Q: What does r2SCAN+rVV10 give for the reaction Ti(NMe2)3* → Ti(NMe2)2* + NMe2* (further dissociation; following Ti(NMe2)4 → Ti(NMe2)3* + NMe2*; the grafted Ti is bonded to three O of the surface) on bare anatase TiO2(101) (1.16 nm² cell) (remark: not checked against measurements)?
A: The activation energy is 1.46 eV and the reverse activation barrier Ea,r is 0.35 eV.

Q: What does ωB97X-D3(BJ) give for gaseous AlMe2(iPr-amd) (name: (N,N'-diisopropylacetamidinato)dimethylaluminium)?
A: The center–ligand internuclear distance R(Al–C) is 1.963 Å, the center–ligand internuclear distance R(Al–N) is 1.943 Å, the ∠C–Al–C is 120 degrees, the smallest C–Al–N valence angle is 114 degrees, the θ_max(C–Al–N) is 115 degrees and the ∠N–Al–N is 69 degrees.

Q: What does r2SCAN meta-GGA give for defect complex of an oxygen vacancy and an added nitrogen atom near the a-SiO2/a-InGaZnO4 heterointerface (3.3 Å deep in a-InGaZnO4, measured from interface 1) (remark: one site in one model; includes a wider rearrangement of the stack; a lower structure may be missing; the passivant doesn't stay bonded at the defect; an unsure charge correction; not checked against measurements)?
A: The reaction energy of passivation with N2 as the atomic reservoir, EF at midgap of amorphous InGaZnO4 (negative if exothermic) is 0.03 eV and the passivation reaction energy with NH3 as source and 3/2 H2 as by-product, EF at mid-gap of amorphous InGaZnO4 (negative if exothermic) is 1.02 eV.

Task: estimate the HSE06 on r2SCAN geometries result for heavily silicon-doped GaAlAs2 (P-4m2) with 12.5% gallium-site substitution (1.4×10²¹ cm⁻³) (ordered alloy, periodic dopants in charge state q = 0, undoped lattice parameters from r2SCAN, w/o SOC) (remark: this method missed its lab check).
Answer: calculated doping-induced band gap change between the host-like band edges -0.124 eV

Task: estimate the r2SCAN molecular dynamics result for a struck In lattice atom in cubic InP [F-43m] (T = 0 K, N = 144 atoms, CN = 4 (P), PKA direction [0.27 -0.77 1], 48° off the PKA→P bond vector, impact parameter b = 1.0 Å to In 4.0 Å ahead).
Answer: highest kinetic energy reached by any atom except the primary knock-on atom after a recoil of 17.2 eV 2.9 eV

Q: What does ωB97M-V//ωB97X-D3(BJ) give for gas-phase [Cu(iPr-amd)] + NH2 ⟶ [Cu(CH3CH(CH2)NC(CH3)NCH(CH3)CH3)] + NH3 (iPr-amd: N,N'-diisopropylacetamidinate)?
A: The Eckart tunnelling factor κ at 100 °C for the highest TS is 1, the Eckart tunnelling factor κ at 200 °C for the highest TS is 1, the Eckart tunnelling factor κ at 300 °C for the highest TS is 1 and the Eckart tunnelling factor κ at 400 °C for the highest TS is 1.

Task: estimate the r2SCAN meta-GGA result for W at the Σ7 (321)[-111] symmetric tilt grain boundary in fcc Cu (substituting for Cu 3.5 Å from the boundary plane, one solute atom per 0.96 nm²) (remark: this method missed its lab check).
Answer: segregation energy relative to a substitutional site in bulk Cu (negative = favorable segregation) -0.26 eV

Q: What does r2SCAN on HSE06 geometries give for aluminum-site vanadium in α-Al2O3 [R-3c] (charge -1, spin 3/2, about C3 symmetry, nucleus: O with 3 Al at 1.80 to 1.92 Å and 1 V at 2.03 Å, 2.03 Å from the atom with the most spin, mean of 3 alike)?
A: The ¹⁷O nuclear quadrupole coupling e²Qq/h is 2.05 MHz and the atomic spin population (Voronoi partitioning) is 0.059 electrons.